Computed values

Q: What does HSE give for Hg on Ti's site in tetragonal SrTiO3 (space group I4/mcm) (charge -1, spin 1/2, about C1 symmetry, nucleus: Ti with 6 O at 1.86 to 2.03 Å, 3.95 Å from the atom with the most spin) (remark: this charge is never the stable one; some of the distortion may be the host's own)?
A: The principal ⁴⁷Ti hyperfine value (smallest in size) is -6.74 MHz, the principal ⁴⁷Ti hyperfine value (middle in size) is -6.83 MHz, the principal ⁴⁷Ti hyperfine value (largest in size) is -11.7 MHz and the core-polarization part of the isotropic ⁴⁷Ti hyperfine coupling is 0.68 MHz.

Task: estimate the HSE result for a fluorine-on-oxygen substitution neighboring a titanium-on-hafnium substitution in ferroelectric orthorhombic HfO2 (charge -1, spin 1, on the O site with 3 Hf at a mean 2.10 Å, about C1 symmetry, nucleus: Ti with 6 O at 2.16 to 2.39 Å and 1 F at 2.20 Å, part of the defect and with the most spin) (remark: transition-metal guests' couplings missed their lab check; much of the isotropic part may be the PAW potential's error; the electron may be partly the host's own; the orbital term is left out, and may be large).
Answer: principal ⁴⁷Ti hyperfine value (smallest in size) 38.5 MHz, principal ⁴⁷Ti hyperfine value (middle in size) 44.6 MHz, principal ⁴⁷Ti hyperfine value (largest in size) 46.7 MHz and core-polarization part of the isotropic ⁴⁷Ti hyperfine coupling 51.9 MHz